Calculated properties

HCOOH* dissociation to COOH* and H* on the Ir(111) surface with 1.2 preadsorbed EtCp ligands per nm², 1.61 nm² surface supercell by r²SCAN+rVV10//rev-vdW-DF2 (remark: not checked against measurements) → reaction energy (each species adsorbed separately) -0.92 eV
reaction Al(CH3CH(CH2)CH3)(Me-amd)* → Al(Me-amd)* + CH3CH(CH2)CH3* on Al-terminated Ni2Al3(10-11), Me-amd: N,N'-dimethylacetamidinate by optB88-vdW//rev-vdW-DF2 (remark: this method puts whole depositions too far uphill) → reaction energy (each species adsorbed separately) 0.28 eV
(2×1)-reconstructed Si(100) carrying one H on every dimer atom, etch step F(g) → F (on its neighbour Si), with the surface's Si-Si parted (the first reaction of F• near the Si-Si back bond of (*Si)2(*SiH)SiF), surface unit cell of 1.18 nm² by HSE06-D3(BJ)//r²SCAN+rVV10 with a CCSD(T) cluster correction (remark: not checked against measurements; its electronic state is in doubt) → reaction energy (from the separated reactants to the product) -3.12 eV
surface reaction SiH4* ⟶ SiH3* + H* over Si-terminated MnP-type RhSi (011) (b < a < c) bearing 12.6 Si per nm² of precoverage, 1.58 nm² surface supercell by RPBE//rev-vdW-DF2 (remark: not checked against measurements; the search may have missed a lower arrangement of the layer) → reaction energy (each species adsorbed separately) -0.74 eV
reaction AlH(Me-amd)* → AlH* + Me-amd* on Al/Cu-terminated θ-CuAl2(101), Me-amd: N,N'-dimethylacetamidinate by optB88-vdW//rev-vdW-DF2 (remark: this method puts whole depositions too far uphill) → reaction energy (each species adsorbed separately) 0.36 eV
the reaction Pt(CO)* → Pt* + CO* on Si-terminated PtSi(011) (axes b < a < c) precovered with 5.1 Cl per nm², 1.58 nm² cell by RPBE//rev-vdW-DF2 (remark: this method puts whole depositions too far uphill; the surface itself rearranges) → reaction energy (each species adsorbed separately) 1.60 eV
hydrogenated amorphous Si network (H12Si108) in which 10% of the atoms are H, reaction Si-H + CH3OH → Si-OCH3 + H2 of one molecule with one Si-H bond, one selected 1.5 Å bond with a low TS, the attacked Si bonded to H at 1.50 Å and to Si at 2.32, 2.36 and 2.37 Å, the leaving H bonded to 1 Si by r²SCAN on r²SCAN+rVV10 geometries (remark: the same calculation in r2SCAN+rVV10 missed its lab check on reaction energies; a learned potential made the glass; some cells of the glass have a lower form) → reaction energy (from the free gas and the empty glass, with the by-product removed to the gas, negative if favourable) -0.44 eV
CH3CH2CH2C* dissociation to CH3CH2CHC* + H* over Si-terminated HfSi(210) (lattice constants b < c < a) by rev-vdW-DF2 (remark: not checked against measurements) → reaction energy (each species adsorbed separately) 0.15 eV